PET-MAD-S 1.6 (machine-learned potential) run on GeSi7 [Pmma, no. 51], neutral Vac_Si center (site 5 of 5), supercell of 32 atoms, under silicon-rich conditions finished: formation enthalpy = 3.9 eV
hybrid DFT (HSE06) run on A15 Nb3Pt [Pm-3n], Sr substituting for Nb, 1 in 24 finished: substitution energy E_sub = 3.4 eV
HISS run on Cr2Ta2C3 [C2/m], (001) surface, 9.7 Å film finished: electronic DOS in a window of about ±0.2 eV centered on the Fermi energy = 0.245 states/eV per atom, spin polarization near the Fermi level = 1.84 %, largest single-site spin moment (m_max) = 2.424 Bohr magnetons
DFT-LDA run on B19 WIr, (001) surface plane, 4.8 Å thick (remark: doubtful: it includes the strain energy of another functional's geometry) finished: surface energy = 2.9 J m-2
DFT-LDA run on Zr2PdSi2 [Immm, no. 71] finished: electronic DOS in a window of about ±0.4 eV centered on the Fermi energy = 0.615 states/eV per atom
HSEsol run on Ta2Mn3Ni [P63/mmc, no. 194] finished: electronic DOS in a window of about ±0.4 eV centered on the Fermi energy = 0.569 states/eV per atom
r2SCAN+rVV10 run on MoRuCoSi3 [R3m, no. 160], vanadium incorporated on the Mo sublattice (4-fold site), 1 in every 6 substituted finished: substitution energy E_sub = -0.7 eV
DFT (r2SCAN) run on TiVO4 [Pmma, no. 51], (100) surface plane, 7.6 Å thick (remark: doubtful: the result may have an error that comes from the set-up or the analysis) finished: largest single-site spin moment (m_max) = 1.234 Bohr magnetons